Ag2CaO4 (space group I4_1/a) was studied in WC, where its ΔHf equals -1.09 eV per atom.
ordered CsCl0.2I0.8 (space group Immm) was studied in rev-vdW-DF2, where its V/N equals 54.7 Å³/atom.
Within DFT-LDA, Al3CuNi2 (space group P-3m1) is found to have a V/N of 11.7 Å³/atom.
In3GaAl2N6 (space group P3m1) (+2.4% biaxial strain in the (0001) plane) was studied in r²SCAN+D3(BJ)-ATM, where its calculated Eg (direct) equals 0.934 eV.
CsRhTe2 (space group R-3m) was studied in PET-MAD-S 1.6 (machine-learned potential), where its elastic stiffness coefficient c44 equals 21.39 GPa, its VRH Poisson's ratio equals 0.285, its longitudinal acoustic velocity (polycrystalline average) equals 3.168 km s⁻¹, its aggregate shear-wave velocity VS equals 1.736 km s⁻¹ and its Debye temperature derived from elastic moduli equals 183.4 K.
Hf2S2Se4Ti (space group P3m1) (biaxially strained by -4.5% in the (0001) plane) was studied in r²SCAN+D3(BJ), where its V/N equals 21.6 Å³/atom.
Within GGA-PBEsol, Lu2NbO8P (space group P-42m) is found to have a bulk modulus B of 170 GPa.
InO3V (space group R-3) was studied in HSE, where its net magnetic moment μ equals 0.40 μB/atom.
Within AM05, Ni2AuSn (space group Fm-3m) (remark: without LO-TO splitting) is found to have a maximum zone-center phonon frequency (no LO-TO splitting) of 203 cm^-1.
ordered Ge0.5Si0.5O2 (space group Cmmm) (biaxially strained by +0.8% in the (010) plane) was studied in r²SCAN, where its unit-cell edge length a equals 6.096 Å, its cell length b equals 6.099 Å, its c-axis length equals 2.798 Å, its ρ_calc equals 5.258 g cm⁻³, its mean nearest-neighbour distance equals 1.815 Å and its shortest Si nearest-neighbour distance equals 1.801 Å.
Fe5Rh (space group C2/m) was studied in r²SCAN, where its unit-cell edge length a equals 9.222 Å, its cell length b equals 2.902 Å, its c-axis length equals 5.809 Å, its ρ_calc equals 8.609 g cm⁻³, its mean nearest-neighbour distance equals 2.497 Å and its interaxial angle β in the conventional cell equals 108.5 deg.
ordered SrZnGe0.5Sn0.5 (space group P-6m2) was studied in WC, where its density of states N(E) averaged over approximately EF ± 0.2 eV equals 0.194 states/eV per atom.
Fr2H4PdPt (space group Amm2) was studied in r²SCAN, where its V/N equals 23.0 Å³/atom.
Within GGA-PBEsol, Al4N3P (space group Cm) is found to have a bulk modulus B of 153 GPa.
ScCu2GaO4 (space group P-3m1) was studied in DFT-LDA (remark: doubtful), where its direction-averaged hole mass mh (harmonic mean) equals 0.982 m_e.
Within r²SCAN, AuPd2Sn (space group I-4m2) is found to have a density of states N(E) averaged over approximately EF ± 0.2 eV of 0.399 states/eV per atom, an average band velocity magnitude at EF of 7.753 10⁵ m/s, a polarization-averaged intraband plasma energy of 6.280 eV, a free-carrier plasma energy in the ab plane of 5.908 eV, a Drude plasma energy ħω_p along the c axis of 6.966 eV and a ⟨ρλ⟩ (orientational average) of 10.84 10⁻¹⁶ Ω m².
Cd2HgSe3 (space group Cc) ((001) in-plane biaxial strain of +1.5%, no out-of-plane cell relaxation) was studied in HSEsol, where its calculated Eg (direct) equals 0.768 eV, its energy relative to the unstrained structure equals 4.980 meV per atom and its mean in-plane stress σ∥ (positive = tensile) equals 1.826 GPa.
Within v2-sregTM, ordered Si0.5Ge0.125Sn0.375 (space group Cm) (uniaxial strain ∥ [100]: -3%, transverse dimensions constant) is found to have a calculated band gap Eg of 0.00 eV.
Within PET-MAD-S 1.6 (machine-learned potential), AgS2Sc (space group P3m1) is found to have a bulk modulus B of 71 GPa.
O6SbScSr2 (space group I4/m) was studied in DFT-LDA, where its calculated band gap Eg equals 3.72 eV.
Within HSEsol, antiperovskite OSnSr3 (biaxially strained by -2.4% in the (001) plane) is found to have an energy relative to the unstrained structure of 12.53 meV per atom and a mean in-plane stress σ∥ (positive = tensile) of -2.965 GPa.
Within HSE, InSc2Zn (space group Cmcm) (remark: doubtful: the cells may differ in a second way, such as a distortion that only some of them made, so their differences needn't come from the stated change) is found to have a density of states N(E) averaged over approximately EF ± 0.2 eV of 0.528 states/eV per atom.
Within HSE06+D3(BJ), MoS4Zr (space group Pm) ((001) in-plane biaxial strain of +3%, no out-of-plane cell relaxation) is found to have a lowest zone-center optical phonon frequency (negative if imaginary) of 111.1 cm^-1.
Within r²SCAN+D3(BJ), Al2O11Sn4 (space group P-1) is found to have an ε(0) of 9.0.
ordered Zn0.75Cd0.25 (space group Pm-3m) was studied in N12-SX, where its density of states N(E) averaged over approximately EF ± 0.2 eV equals 0.296 states/eV per atom.
Within PET-OMat-S (machine-learned potential), AlIn3N3Sb (space group Cm) is found to have a ΔHf of 0.00 eV per atom.
LaScO2 (space group R-3m) was studied in SevenNet-l3i5 (machine-learned potential), where its ΔHf equals -2.86 eV per atom.
Cu2PtAl3 (space group Cmmm) was studied in PET-OMat-S (machine-learned potential), where its bulk modulus B equals 132 GPa.
Cd4S4SnTe (space group R3m) was studied in optB86b-vdW, where its calculated band gap Eg equals 0.00 eV.
As measured, AgGaS2 (I-42d) has a band gap of 2.7 eV (300 K, thermal gap). tetragonal AgGaS2 was studied in optB88-vdW, where its calculated band gap Eg equals 0.81 eV.
Within MACE-MPA-0 (machine-learned potential), Cs6OTe2 (space group P-3m1) is found to have a G_Hill of 5.11 GPa, an isotropic Young's modulus in the Voigt–Reuss–Hill (VRH) scheme of 13.35 GPa, an elastic stiffness coefficient c11 of 23.79 GPa, an elastic stiffness coefficient c12 of 9.12 GPa, an elastic stiffness coefficient c13 of 6.61 GPa and an elastic stiffness coefficient c33 of 15.00 GPa.
WTi3N4 (space group P3m1) was studied in HISS+SOC, where its density of states N(E) averaged over approximately EF ± 0.2 eV equals 0.374 states/eV per atom.